V2Nb3TaC3 [Cm], sheared by +4.5% between the [001] and [010] axes; MACE-MPA-0 (machine-learned potential); energy relative to the unstrained cell: 4.791 meV/atom; shear stress: 2.603 GPa